Calculated properties

Compound  Symmetry  Case  Theory  Result
monoclinic GaAlGe2Se2  P2/m  -  r2SCAN+rVV10  formation energy -0.51 eV per atom
ScGeSb3Te7  P3m1  neutral Te vacancy (site 4 of 7), 36-atom cell  HSE06  calculated widest gap near the Fermi level 0.740 eV; calculated gap between filled and empty levels 0.740 eV
orthorhombic ScLuS2Br2  Pmm2  nanosheet, 1-layer slab  r2SCAN+D3(BJ)  formation energy -2.26 eV per atom
triclinic YSe2  P-1  -  M06-SX  calculated band gap 2.67 eV